Simulation summary

According to HSE06 on r2SCAN geometries, an H atom (of a hydroxyl; nearest O at 0.992 and 1.68 Å; its O has Zn at 2.04 Å (which has 4 O), In at 2.10 Å (4 O)) at interstitial H (charge -1; as a hydroxyl; nearest metals Zn at 2.6 Å, Ga at 2.7 Å, In at 2.7 Å, Zn at 2.8 Å and Ga at 2.8 Å) in a-InGaZnO4 (remark: such values missed their lab check, which had only other elements; a learned potential made the glass; metals trap two of the electrons, and in HSE06 such forms are almost never as stable as charge +1) has a quadrupole coupling C_Q of ²H of 0.210 MHz and a field-gradient asymmetry η of 0.06.